Calculated properties

When a (100) film of La3Ir (about 11 Å thick, with Y for the outermost La) is calculated with DFT-HSE06, the calculated band gap E_g is 0.0 eV.
When As substituting for W (5-fold site) in La2W2O9 (P-1) (1 in 4) is calculated with DFT-PBEsol (remark: doubtful), the calculated largest spacing between adjacent energy levels near the Fermi level is 2.608 eV.
When the (0 1 0) surface of aluminum antimonide (AlSb) (Cm) (9.6 Å slab) is calculated with DFT-PBEsol, the density of states N(E) averaged over approximately E_F ± 0.2 eV is 0.230 states/eV per atom.
When the point defect Y(Hf) in Cr3Hf2Si (P6_3/mmc) (Y doping level: 25%) is calculated with DFT-r2SCAN, the a-axis length is 4.992 Å, the lattice parameter c is 8.374 Å, the average bond length at the dopant site (16 nearest neighbors) is 3.002 Å and the per-atom volume change ΔV/V_0 is 3.103 %.
When PbSnSi6C4Ge4 (Amm2) is calculated with TASK, the density of states N(E) averaged over approximately E_F ± 0.4 eV is 0.208 states/eV per atom.
When Sn substituting for Ir in Sr4IrO6 (R-3c) (1 in 4) is calculated with CAM-B3LYP, the M_tot per cell is 3 μ_B.
We ran DFT-HSE06 on a neutral O vacancy (6-fold site) in Na6S2O9 (I4/mmm) (34-atom cell) and found that its calculated largest spacing between adjacent energy levels near the Fermi level is 2.546 eV and its calculated gap between the highest occupied and lowest unoccupied levels is 2.049 eV.
When the (100) surface of Sc2InGa2N5 (C2/m) (10.4 Å film) is calculated with DFT (LDA), the calculated band gap E_g is 0.4 eV.
We ran DFT-PBEsol on the point defect Cl(S) in GaPSSe3 (P1) (sublattice concentration 1/6) (remark: doubtful) and found that its calculated largest spacing between adjacent energy levels near the Fermi level is 0.637 eV.
When a (100) film of La2Pd2Ge (about 11 Å thick (on the ordered crystal's own axes)) is calculated with rev-vdW-DF2, the workfunction is 2.9 eV.
When Ga3N2P(11-20) (P3m1) (8.5 Å slab) is calculated with SevenNet-0 (machine-learned potential), the surface formation energy is 0.4 J m-2.
We ran DFT-PBEsol on the (0 0 1) surface of rubidium (Rb) (I4/mmm) (10.7 Å slab) (remark: doubtful) and found that its density of states N(E) averaged over approximately E_F ± 0.2 eV is 1.157 states/eV per atom.